Simulation summary

Within DD-PBE0 on HSE06 geometries, the (O_i–W_Hf) defect complex in baddeleyite-type hafnium oxide (charge +1, spin 1/2, about C1 symmetry, nucleus: O with 1 O at 2.03 Å and 3 Hf at 2.09 to 2.19 Å, 2.03 Å from the atom with the most spin) (remark: this charge is never the stable one) is found to have an isotropic part of the ¹⁷O hyperfine tensor of -47.3 MHz, an anisotropic ¹⁷O hyperfine coupling constant b (A∥ = a + 2b) of -67.5 MHz, an oxygen-17 quadrupole coupling constant (QCC) of -4.16 MHz and a net spin within the atom's Voronoi cell of 0.398 electrons.
The (H_i–W_Hf) defect complex in ordered Hf0.5Zr0.5O2 (space group Pc) (polar orthorhombic phase, Hf and Zr in alternate (001) planes, charge 0, spin 1/2, about C1 symmetry, nucleus: O with 1 W at 2.05 Å, 1 H at 2.06 Å, 1 Hf at 2.09 Å and 1 Zr at 2.21 Å, 2.05 Å from the atom with the most spin) was studied in HSE06, where its isotropic part of the ¹⁷O hyperfine tensor equals 3.08 MHz, its anisotropic ¹⁷O hyperfine coupling constant b (A∥ = a + 2b) equals -6.38 MHz, its oxygen-17 quadrupole coupling constant (QCC) equals -3.37 MHz, its η_Q equals 0.74, its net spin within the atom's Voronoi cell equals 0.043 electrons and its l = 1 component of the spin population in the atom's PAW sphere equals 0.014 electrons.
A vanadium-on-hafnium substitution in hafnium silicate (HfSiO4) (space group I4_1/amd) (charge -2, spin 3/2, about C2v symmetry, nucleus: O with 1 Si at 1.60 Å, 1 V at 2.12 Å and 1 Hf at 2.16 Å, 2.12 Å from the atom with the most spin, mean of 2 alike) was studied in PBEsol on HSE06 geometries, where its isotropic part of the ¹⁷O hyperfine tensor equals 5.04 MHz, its anisotropic ¹⁷O hyperfine coupling constant b (A∥ = a + 2b) equals 0.08 MHz and its net spin within the atom's Voronoi cell equals 0.034 electrons.
Re_Ga in IGZO (InGaZnO4) (space group P2/m) (Ga and Zn ordered in rows, charge +2, spin 1, about Cs symmetry, nucleus: O with 1 Re at 1.96 Å and 3 In at 2.25 to 2.31 Å, 1.96 Å from the atom with the most spin) was studied in r²SCAN on HSE06 geometries (remark: in a test radical the isotropic part was over 25% off the all-electron value), where its isotropic part of the ¹⁷O hyperfine tensor equals -8.00 MHz and its anisotropic ¹⁷O hyperfine coupling constant b (A∥ = a + 2b) equals 4.33 MHz.